{"compound": "m-HfO2", "system": "defect pair of substitutional Zr on the Hf site and substitutional La on the Hf site, charge 0, spin 1/2, about C1 symmetry, nucleus: Hf with 7 O at 2.02 to 2.46 Å, 2.04 Å from the atom with the most spin", "method": "HSE", "remark": "the isotropic part lacks core polarization", "hafnium-177 hyperfine interaction tensor eigenvalue closest to zero [MHz]": -21.2, "principal component of A(¹⁷⁷Hf) with the second-largest magnitude [MHz]": -22.2, "¹⁷⁷Hf principal hyperfine coupling constant (largest in magnitude) [MHz]": -24.6}
{"compound": "HfZrO4", "space_group": "Pc", "system": "La on Zr's site next to W on Hf's site, polar orthorhombic phase, Hf and Zr in alternate (001) planes, charge -3, spin 1, about C1 symmetry, nucleus: Hf with 7 O at 2.06 to 2.24 Å, 3.34 Å from the atom with the most spin", "method": "HSE", "remark": "hardly checked against measurements for such a metal; the isotropic part lacks core polarization", "hafnium-177 hyperfine interaction tensor eigenvalue closest to zero [MHz]": -1.56, "principal component of A(¹⁷⁷Hf) with the second-largest magnitude [MHz]": -3.45, "¹⁷⁷Hf principal hyperfine coupling constant (largest in magnitude) [MHz]": -3.58}